| compound | system | theory | remark | result |
|---|---|---|---|---|
| InAlP2 (space group P-4m2) in which C replaces 6.25% of the Al atoms (6.8×10²⁰ cm⁻³) | chemically ordered alloy, neutral supercell dopants, host r2SCAN lattice constants, m site symmetry, SOC neglected | r²SCAN | not checked against measurements; another form is close in energy, and other methods may prefer it | magnetic moment per dopant atom 1 μB; local magnetization on C 0.35 μB; local magnetic moment on the neighbors of C 0.03 μB |
| HfS2, P-3m1 phase, with 11.1% of Hf replaced by V (1.7 × 10^21 cm^-3) | bulk layered compound, periodic impurities in the neutral charge state, lattice vectors from r2SCAN+rVV10 before doping, SOC off | r2SCAN on r2SCAN+rVV10 geometries | not checked against measurements | magnetic moment per dopant atom 1.01 μB; local magnetization on V 1.22 μB; local magnetic moment on the neighbors of V -0.17 μB |
| α-Ga2O3:Nb (R-3c) with Nb_Ga on 6.25% of Ga sites, 2.6×10²¹ cm⁻³ | neutral dopants in a periodic supercell, undoped r2SCAN lattice parameters, without SOC | LAK on r2SCAN geometries | not checked against measurements | magnetic moment per dopant atom 2 μB; local magnetization on Nb 1.52 μB; local magnetic moment on the neighbors of Nb 0.07 μB |
| ZnSe (F-43m) with In on 3.12% of the Zn sites (6.9×10²⁰ cm⁻³) | periodic array of neutral dopants, at the undoped r2SCAN lattice, no spin-orbit coupling | LAK on r2SCAN geometries | not checked against measurements; its carriers are neither clearly free nor bound | magnetic moment per dopant atom 0.93 μB; local magnetization on In 0.24 μB; local magnetic moment on the neighbors of In 0.35 μB |